Simulation summary

[PBE] CsO (Immm), on the lattice of RbO: CBM effective mass = 0.55 mₑ
[PBE] B₃V₃N₈ (Pm): CBM effective mass = 1.02 mₑ
[GLLB-SC] Y₃CF₅ (P6̄2m), under 2 GPa pressure: CBM effective mass = 0.58 mₑ
[r²SCAN+D4] cubic perovskite KCaF₃: CBM effective mass = 0.56 mₑ
[PBEsol] Y₃InN₄ (I4/mmm): CBM effective mass = 0.27 mₑ
[r²SCAN+D3(BJ)] Mg2CaHgO4 (R3m): CBM effective mass = 0.43 mₑ
[PBE+D3(BJ)] cubic CsSnBr3 (Pm-3m), +1% uniaxial strain along [110]: CBM effective mass = 0.11 mₑ
[PBEsol] ordered SnZr₀.₅Ti₀.₅O₃ (P4/mmm) (remark: doubtful): CBM effective mass = 0.74 mₑ
[PBE] Hf₃Si₃N₈ (Pm): CBM effective mass = 0.64 mₑ
[GFN1-xTB (tight binding)] HfSi7C8 (Pm) (remark: doubtful): CBM effective mass = 3.79 mₑ
[PBE] SrZrO₃ (Pm3̄m), fixed SrTiO₃ cell: CBM effective mass = 0.45 mₑ
[PBE] ordered Ba₀.₅Sr₀.₅Sb₂O₆ (P2/m), -2.25% (001) biaxial strain, out-of-plane dimension fixed: CBM effective mass = 0.43 mₑ